Computed values

1. Ir(CH2CHCH2)3(a) → Ir(CH2CHCH2)2(CH2CCH2)(a) + H(a) on the Ir(111) surface with a preadsorbed oxygen density of 5.0 atoms/nm², surface cell area 1.61 nm²: harmonic transition-state theory on r²SCAN+rVV10//rev-vdW-DF2 (remark: the same calculation in rev-vdW-DF2 missed its lab check on clean surfaces' barriers; any barrier to entering the layer is left out; may be too fast, as any rise to the separated fragments isn't counted) base-10 logarithm of the reaction probability per incident gas molecule at 300 °C, if not blocked by the layer 0.0
2. SiH(CH3)3(a) → Si(CH3)3(a) + H(a) on the Ru(0001) surface with a preadsorbed chlorine density of 5.9 atoms/nm², surface cell area 1.02 nm²: harmonic transition-state theory on rev-vdW-DF2 (remark: this method missed its lab check on clean surfaces' barriers; any barrier to entering the layer is left out; may be too fast, as any rise to the separated fragments isn't counted) base-10 logarithm of the reaction probability per incident gas molecule at 300 °C, if not blocked by the layer -1.2